Calculated properties

Compound, Case, Method, Remark, Result
MnP-type NiSi(010) / C11b MoSi2(110) junction, "written bottom/top, 5:8 surface unit cells matched, mismatch strain up to 2.4%, each crystal twisted by 2° from the previous one (close-packed rows)", r2SCAN, an idealized interface; a lower structure may exist, net Bader charge per unit area of the lower NiSi -1.7 e/nm²; areal net Bader charge of the upper MoSi2 1.7 e/nm²
two MnP-type NiSi(010) crystals separated by 7 atomic planes of rock-salt TaN(111) with N termination, "bottom-to-top order, 3:10:3 commensurate interface supercell (surface cells per layer), max. strain 2.3%, layer-to-layer twist of close-packed rows 7°, then 7°", r2SCAN, an idealized interface; a layer is distorted or partly rebuilt, net Bader charge per unit area of the lower NiSi 5.2 e/nm²; Q_Bader/A of the TaN -10.4 e/nm²; areal net Bader charge of the upper NiSi 5.2 e/nm²
MnP-type NiSi(010) / 4 atomic planes of bcc Ta(110) / MnP-type NiSi(010) junction, "bottom-to-top order, 3:11:3 commensurate interface supercell (surface cells per layer), max. strain 1.1%, layer-to-layer twist of close-packed rows 7°, then 7°", r2SCAN, an idealized interface; a lower structure may exist, net Bader charge per unit area of the lower NiSi -5.2 e/nm²; net Bader charge of the Ta normalized to interface area 10.4 e/nm²; areal net Bader charge of the upper NiSi -5.2 e/nm²